monoclinic ZnSrSO5 (C2/c); r²SCAN; volume: 11.0 Å3/atom
Cd3SnSe4 (Pm-3m); PET-OMAD-S (machine-learned potential); volume: 23.2 Å3/atom